Relaxed structures from a DFT study of atomic Cl adsorbed on Al-terminated Al3Ta(110) precovered with 17.2 Al per nm²

They can include metastable forms and reference structures, such as a clean host or a free molecule. Learned potentials proposed many of the starting structures, and made any amorphous part.

A slab (Al90ClTa18), relaxed in rev-vdW-DF2 with the first 48 atoms held:
109
Lattice="10.8783 0 0 -2.7196 12.8247 0 0 0 27.5" pbc="T T F"
Al 1.36 2.138 6
Al 4.079 2.138 6
Al 6.799 2.138 6
Al 9.518 2.138 6
Al -1.36 6.412 6
Al 1.36 6.412 6
Al 4.079 6.412 6
Al 6.799 6.412 6
Al -1.36 10.687 6
Al 1.36 10.687 6
Al 4.079 10.687 6
Al 6.799 10.687 6
Al 0 0 7.36
Ta 2.72 0 7.36
Al 5.439 0 7.36
Ta 8.159 0 7.36
Ta 0 4.275 7.36
Al 2.72 4.275 7.36
Ta 5.439 4.275 7.36
Al 8.159 4.275 7.36
Al 0 8.55 7.36
Ta 2.72 8.55 7.36
Al 5.439 8.55 7.36
Ta 8.159 8.55 7.36
Al 1.36 2.138 8.72
Al 4.079 2.138 8.72
Al 6.799 2.138 8.72
Al 9.518 2.138 8.72
Al -1.36 6.412 8.72
Al 1.36 6.412 8.72
Al 4.079 6.412 8.72
Al 6.799 6.412 8.72
Al -1.36 10.687 8.72
Al 1.36 10.687 8.72
Al 4.079 10.687 8.72
Al 6.799 10.687 8.72
Ta 0 0 10.079
Al 2.72 0 10.079
Ta 5.439 0 10.079
Al 8.159 0 10.079
Al 0 4.275 10.079
Ta 2.72 4.275 10.079
Al 5.439 4.275 10.079
Ta 8.159 4.275 10.079
Ta 0 8.55 10.079
Al 2.72 8.55 10.079
Ta 5.439 8.55 10.079
Al 8.159 8.55 10.079
Al 1.354 2.135 11.423
Al 4.085 2.134 11.423
Al 6.797 2.133 11.444
Al 9.52 2.133 11.446
Al 1.358 6.416 11.438
Al 4.08 6.415 11.436
Al 6.801 6.41 11.44
Al 9.517 6.41 11.44
Al -1.359 10.688 11.446
Al 1.358 10.689 11.444
Al 4.079 10.687 11.437
Al 6.799 10.687 11.438
Ta 0.002 4.273 12.741
Ta 5.437 4.273 12.741
Ta 8.16 8.548 12.736
Ta 2.719 8.552 12.734
Ta 5.439 12.817 12.739
Ta 2.719 0.015 12.764
Al 2.719 4.278 12.887
Al 5.441 8.543 12.933
Al -0.001 8.552 12.942
Al 2.723 12.809 12.938
Al 8.155 12.807 12.938
Al 8.159 4.256 12.954
Al 1.36 2.142 14.111
Al 4.078 2.141 14.114
Al 6.793 2.106 14.183
Al 9.523 2.108 14.188
Al 1.355 6.42 14.165
Al 4.084 6.418 14.163
Al 6.804 6.399 14.169
Al 9.517 6.402 14.165
Al -1.358 10.681 14.188
Al 1.357 10.684 14.184
Al 4.081 10.663 14.167
Al 6.798 10.66 14.165
Al 2.718 0.017 15.595
Al -0.026 4.264 15.571
Al 5.466 4.258 15.571
Al 2.717 8.516 15.554
Al 8.164 8.51 15.557
Al 5.436 12.757 15.557
Al 2.718 4.314 15.661
Al 5.443 8.467 15.846
Al 8.162 4.224 15.88
Al 0 8.495 15.858
Al 2.749 12.682 15.872
Al 8.125 12.687 15.869
Al 1.2 2.067 16.884
Al 4.24 2.06 16.883
Al 6.834 2.041 16.984
Al 9.486 2.046 16.989
Al 1.369 6.362 16.981
Al 4.073 6.35 16.987
Al 6.809 6.366 16.994
Al 9.519 6.372 16.99
Al -1.353 10.612 16.997
Al 1.351 10.609 16.998
Al 4.092 10.581 17.002
Al 6.786 10.584 16.999
Cl 2.726 2.44 18.663

A slab (Al90ClTa18), relaxed in rev-vdW-DF2 with the first 48 atoms held:
109
Lattice="10.8783 0 0 -2.7196 12.8247 0 0 0 27.5" pbc="T T F"
Al 1.36 2.138 6
Al 4.079 2.138 6
Al 6.799 2.138 6
Al 9.518 2.138 6
Al -1.36 6.412 6
Al 1.36 6.412 6
Al 4.079 6.412 6
Al 6.799 6.412 6
Al -1.36 10.687 6
Al 1.36 10.687 6
Al 4.079 10.687 6
Al 6.799 10.687 6
Al 0 0 7.36
Ta 2.72 0 7.36
Al 5.439 0 7.36
Ta 8.159 0 7.36
Ta 0 4.275 7.36
Al 2.72 4.275 7.36
Ta 5.439 4.275 7.36
Al 8.159 4.275 7.36
Al 0 8.55 7.36
Ta 2.72 8.55 7.36
Al 5.439 8.55 7.36
Ta 8.159 8.55 7.36
Al 1.36 2.138 8.72
Al 4.079 2.138 8.72
Al 6.799 2.138 8.72
Al 9.518 2.138 8.72
Al -1.36 6.412 8.72
Al 1.36 6.412 8.72
Al 4.079 6.412 8.72
Al 6.799 6.412 8.72
Al -1.36 10.687 8.72
Al 1.36 10.687 8.72
Al 4.079 10.687 8.72
Al 6.799 10.687 8.72
Ta 0 0 10.079
Al 2.72 0 10.079
Ta 5.439 0 10.079
Al 8.159 0 10.079
Al 0 4.275 10.079
Ta 2.72 4.275 10.079
Al 5.439 4.275 10.079
Ta 8.159 4.275 10.079
Ta 0 8.55 10.079
Al 2.72 8.55 10.079
Ta 5.439 8.55 10.079
Al 8.159 8.55 10.079
Al 1.362 2.141 11.432
Al 4.076 2.136 11.43
Al 6.801 2.138 11.436
Al 9.519 2.14 11.44
Al -1.358 6.415 11.441
Al 1.363 6.412 11.444
Al 6.797 6.415 11.441
Al -1.362 10.689 11.439
Al 1.362 10.688 11.441
Al 4.078 10.69 11.443
Al 6.8 10.69 11.435
Al 4.076 6.41 11.452
Ta 2.717 0 12.734
Ta 8.16 0.007 12.734
Ta 0.01 4.283 12.739
Ta 5.431 4.271 12.728
Ta 8.158 8.556 12.734
Ta 2.721 8.556 12.75
Al -0.002 0.022 12.945
Al 5.438 0.015 12.941
Al 0.002 8.563 12.935
Al 5.441 8.565 12.926
Al 2.719 4.276 12.969
Al 8.159 4.29 12.951
Al 4.077 2.14 14.151
Al 1.359 2.154 14.151
Al 6.808 2.151 14.161
Al 9.522 2.165 14.174
Al -1.362 6.435 14.172
Al 1.375 6.427 14.181
Al 4.072 6.409 14.191
Al 6.786 6.44 14.179
Al -1.374 10.717 14.169
Al 1.35 10.718 14.174
Al 4.074 10.717 14.18
Al 6.793 10.712 14.157
Al 5.419 4.284 15.525
Al 8.165 0.03 15.558
Al 2.717 0.076 15.561
Al 0.105 4.354 15.552
Al 2.658 8.631 15.575
Al 8.098 8.606 15.555
Al 5.392 8.617 15.788
Al -0.086 8.72 15.819
Al -0.002 0.112 15.906
Al 5.442 0.077 15.899
Al 8.178 4.377 15.88
Al 2.824 4.725 16.31
Al 6.83 2.211 17
Al 1.42 2.312 16.955
Al 4.088 2.283 16.977
Al 9.546 2.256 16.997
Al 6.678 6.482 16.978
Al 9.424 6.553 17.002
Al 1.2 6.661 17.033
Al 4.055 10.738 17.022
Al 6.769 10.745 16.982
Al -1.405 10.8 17.003
Al 1.342 10.793 17.004
Al 4.019 6.942 17.495
Cl 3.65 7.832 19.451

A slab (Al90ClTa18), relaxed in rev-vdW-DF2 with the first 48 atoms held:
109
Lattice="10.8783 0 0 -2.7196 12.8247 0 0 0 27.5" pbc="T T F"
Al 1.36 2.138 6
Al 4.079 2.138 6
Al 6.799 2.138 6
Al 9.518 2.138 6
Al -1.36 6.412 6
Al 1.36 6.412 6
Al 4.079 6.412 6
Al 6.799 6.412 6
Al -1.36 10.687 6
Al 1.36 10.687 6
Al 4.079 10.687 6
Al 6.799 10.687 6
Al 0 0 7.36
Ta 2.72 0 7.36
Al 5.439 0 7.36
Ta 8.159 0 7.36
Ta 0 4.275 7.36
Al 2.72 4.275 7.36
Ta 5.439 4.275 7.36
Al 8.159 4.275 7.36
Al 0 8.55 7.36
Ta 2.72 8.55 7.36
Al 5.439 8.55 7.36
Ta 8.159 8.55 7.36
Al 1.36 2.138 8.72
Al 4.079 2.138 8.72
Al 6.799 2.138 8.72
Al 9.518 2.138 8.72
Al -1.36 6.412 8.72
Al 1.36 6.412 8.72
Al 4.079 6.412 8.72
Al 6.799 6.412 8.72
Al -1.36 10.687 8.72
Al 1.36 10.687 8.72
Al 4.079 10.687 8.72
Al 6.799 10.687 8.72
Ta 0 0 10.079
Al 2.72 0 10.079
Ta 5.439 0 10.079
Al 8.159 0 10.079
Al 0 4.275 10.079
Ta 2.72 4.275 10.079
Al 5.439 4.275 10.079
Ta 8.159 4.275 10.079
Ta 0 8.55 10.079
Al 2.72 8.55 10.079
Ta 5.439 8.55 10.079
Al 8.159 8.55 10.079
Al 4.076 2.139 11.444
Al 6.797 2.135 11.441
Al 9.52 2.135 11.442
Al 1.362 6.414 11.431
Al 4.077 6.409 11.432
Al 6.798 6.41 11.44
Al 9.516 6.412 11.436
Al -1.359 10.685 11.443
Al 1.357 10.687 11.441
Al 4.081 10.686 11.439
Al 6.798 10.684 11.435
Al 1.363 2.14 11.453
Ta 0.008 4.279 12.728
Ta 5.429 4.268 12.738
Ta 8.157 8.544 12.733
Ta 2.721 8.55 12.735
Ta 5.439 12.819 12.734
Ta -0.002 12.819 12.75
Al 0.001 8.536 12.941
Al 5.44 8.529 12.945
Al 2.716 12.813 12.934
Al 8.157 12.811 12.926
Al 2.72 4.275 12.969
Al 8.158 4.261 12.951
Al 1.366 2.142 14.192
Al 4.064 2.125 14.18
Al 6.8 2.118 14.172
Al 9.53 2.112 14.179
Al 1.361 6.41 14.151
Al 4.079 6.397 14.151
Al 6.795 6.386 14.174
Al 9.509 6.4 14.162
Al -1.356 10.659 14.18
Al 1.369 10.659 14.174
Al 4.092 10.659 14.169
Al 6.803 10.665 14.157
Al 0.02 4.269 15.525
Al 5.333 4.199 15.551
Al 2.721 8.474 15.561
Al 8.152 8.523 15.558
Al 0.061 12.747 15.575
Al 5.499 12.773 15.555
Al 2.805 12.66 15.818
Al -2.674 12.765 15.788
Al 8.139 4.179 15.88
Al 5.44 8.443 15.905
Al -0.004 8.476 15.901
Al 2.616 3.832 16.308
Al 4.239 1.894 17.03
Al 6.893 2.002 17.003
Al 9.636 2.073 16.978
Al 4.019 6.243 16.956
Al 1.351 6.27 16.978
Al 6.77 6.299 16.997
Al 9.488 6.343 17.001
Al -1.337 10.64 17.02
Al 1.377 10.586 17.003
Al 4.124 10.579 17.002
Al 6.828 10.636 16.982
Al 1.42 1.617 17.486
Cl 1.791 0.727 19.443
